DFT results

We ran r2SCAN+rVV10 with HSE06 band edges on hydrogen in an interstitial position in antiperovskite Sr3BiN (at the defect's most favorable μ limit) and found that its formation energy with Fermi level at valence band top (charge +1) is -0.35 eV, its formation energy with Fermi level at valence band top (charge 0) is 0.57 eV and its formation energy with Fermi level at valence band top (charge -1) is 1.77 eV.
We ran hybrid DFT (HSE06) on the (001) surface of MgCdGe2As4 [I-4] (ending in half a plane of As over MgGe, from the bulk band edges) and found that its ionization energy is 5.41 eV.
When a vacant aluminum site in GaAlTe2 [P-6m2] (at the defect's most favorable μ limit) is calculated with r2SCAN+rVV10 with HSE06 band edges, the formation energy with Fermi level at valence band top (charge 0) is 1.89 eV and the formation energy with Fermi level at valence band top (charge -1) is 1.94 eV.
When Ta2VS6 [Cm] is calculated with r2SCAN+rVV10, the exfoliation energy is 21.6 meV/Å², the exfoliation energy is 68 meV/atom and the layer ionisation energy is 6.42 eV.
We ran DFT (r2SCAN) on the (100) surface of Zn3Al5 [P4/mmm] (ending in Zn (out of Zn2Al2) over ZnAl (out of ZnAl3), Zn2Al (out of Zn2Al2) and ZnAl3) and found that its work function is 4.17 eV.
We ran r2SCAN with HSE06 band edges on antimony at the tin position in Ag2BeSnS4 [I-4] (at the defect's most favorable μ limit) and found that its formation energy with Fermi level in mid gap is 0.84 eV.
When hydrogen in an interstitial position in Sr3GeO5 [P4/ncc] (at the defect's most favorable μ limit) is calculated with r2SCAN with HSE06 band edges, the formation energy with Fermi level in mid gap is 0.21 eV.
When a disordered solid solution of AgAlTe1.5S0.5 [I-42d] is calculated with r2SCAN+rVV10, the mean nearest neighbour distances (Ag–Te) is 2.78 Å, the mean nearest neighbour distances (Ag–S) is 2.59 Å, the mean nearest neighbour distances (Al–Te) is 2.61 Å and the mean nearest neighbour distances (Al–S) is 2.29 Å.